Simulation summary

Formula, Functional, Remark, Result
"glassy Fe-B-Nb-Cr (22 at.% B, 8 at.% Nb and 6 at.% Cr, balance Fe)", r²SCAN, a learned potential made the glass, density (d) 7.339 g/cc; average number of nearest neighbors per atom 12.0; mean bond length 2.500 Å; energy of formation from the elements 0.0467 eV per atom
amorphous As20Sb6Se74, r2SCAN with HSE06's shift, "a learned potential made the glass; this method failed a lab check: Tauc gap, between like materials", calculated optical band gap Eg from the Tauc plot 1.45 eV